DFT results

According to r2SCAN, La2NiPt3Ga4 (space group P-4m2) has a mean Bader charge (La) of 1.65 e, a mean Bader charge (Ni) of -0.36 e, a mean Bader charge (Pt) of -1.44 e and a mean Bader charge (Ga) of 0.34 e.
At the r2SCAN level, ScHfCS (space group P-3m1) shows an interband ε2 (0.5 eV) of 47, an interband ε2 (0.75 eV) of 20, an interband ε2 (1 eV) of 5.0, an interband ε2 (1.25 eV) of 4.9, an interband ε2 (1.5 eV) of 7.8 and an interband ε2 (2 eV) of 7.5.
At the r2SCAN level, PdCuAu (space group I4mm) shows an absorption of a small sphere in water (400 to 700 nm) of 21 μm²/μm³ and an absorption of a small sphere in water (700 to 1350 nm) of 4.5 μm²/μm³.
At the r2SCAN level, ScHf2Ru3 (space group P4/mmm) shows a shear modulus of 95.9 GPa, a Young's modulus of 246 GPa, a Poisson ratio of 0.28, a density of 11.7 g/cm³, a hydrostatic bulk modulus of 190 GPa and a universal anisotropy index of 0.39.
At the r²SCAN+rVV10 level, Rb2NaPuCl6 (space group P21/c) shows a net moment of 0.50 μB per atom.
At the HSE06 level, RbScGeBr6 (space group P312) shows a calculated band gap of 3.79 eV.
At the r²SCAN+U+rVV10 level, CuCdCl4·4H2O (space group P-1) shows an other spins edge below the valence band top of 0.03 eV and an other spins edge above the conduction band bottom of 2.23 eV.
At the r²SCAN+U level, CrWO4 (space group Cmmm) shows an effective density of valence states at 300 K of 1.7e+20 per cm³, a distance to the next valence band of its spin of 0.90 eV and a distance to the valence top of the other spin of 1.53 eV.